DFT results

According to r2SCAN+rVV10, the (210) surface of HfSn2Se4 (space group Pbam) has a γ_surf of 0.21 J m⁻². According to PBEsol, Ni2 Si2 Th1(102) (space group I4/mmm, #139) (NM calculation) has a γ_surf of 1.85 J m⁻². According to r2SCAN+rVV10, N1 Zr2(0001) (space group R-3m, #166) has a γ_surf of 2.08 J m⁻². According to r2SCAN, Ca1 P2 Rh2(105) (space group I4/mmm, #139) has a γ_surf of 0.93 J m⁻². At the r2SCAN+rVV10 level, La7 Po8(100) (space group Fm-3m, #225) shows a γ_surf of 0.52 J m⁻². According to r2SCAN+rVV10, Ge1 Te2 Tl1(110) (space group P21/c, #14) has a γ_surf of 0.21 J m⁻². According to r2SCAN+rVV10, Be4 S3 Se1(211) (space group P-43m, #215) has a γ_surf of 1.19 J m⁻². According to PBEsol, the (131) surface of SrInSn4 (space group Cmmm) has a γ_surf of 0.41 J m⁻². According to r2SCAN, lithium aluminum disulfide(100) (space group P-4m2, #115) has a γ_surf of 0.67 J m⁻². At the r2SCAN+U level, Ba2 Fe1 O6 Sb1(211) (space group Fm-3m, #225) shows a γ_surf of 1.23 J m⁻². According to r2SCAN, Ge2 La5 Pb2(201) (space group Cmce, #64) has a γ_surf of 0.86 J m⁻². According to r2SCAN, Ge2 O6 Sn1(10-12) (space group P-31m, #162) has a γ_surf of 1.38 J m⁻². According to r2SCAN, the (101) surface of Cs3InSb2 (space group C2/m) has a γ_surf of 0.12 J m⁻². At the r2SCAN level, the (20-1) surface of Sc2InS4 (space group C2/m) shows a γ_surf of 0.34 J m⁻². At the r2SCAN+rVV10 level, Al1 In2 Sb3(116) (space group I-4m2, #119) shows a γ_surf of 0.61 J m⁻². At the r2SCAN level, Ga2 La1(11-22) (space group P6/mmm, #191) shows a γ_surf of 1.12 J m⁻². At the r2SCAN level, Cd3 S1 Te2(10-10) (space group P31m, #157) shows a γ_surf of 0.24 J m⁻². According to r2SCAN+rVV10, Li1 N2 Ta1(0001) (space group R-3m, #166) (differently terminated) (remark: may be polar) has a γ_surf of 2.21 J m⁻². According to r2SCAN, the (021) surface of BiReO4 (space group Cmcm) has a γ_surf of 1.03 J m⁻². According to r2SCAN, Rh2 Y2 Zr3(111) (space group C2/c, #15) has a γ_surf of 1.40 J m⁻². At the r2SCAN+rVV10 level, K1 S1 Sb1 Se1(100) (space group Cc, #9) (remark: may be polar) shows a γ_surf of 0.28 J m⁻². According to r2SCAN+rVV10, B3 Be2 C2 N7(0001) (space group P1, #1) has a γ_surf of 0.21 J m⁻². At the r2SCAN level, Al1 Ca1 H24 Ir2 Re1 Y4(10-14) (space group R3m, #160) (remark: may be polar) shows a γ_surf of 0.98 J m⁻². According to r2SCAN, Al1 Rh1 Si6(12-32) (space group R-3, #148) has a γ_surf of 1.27 J m⁻².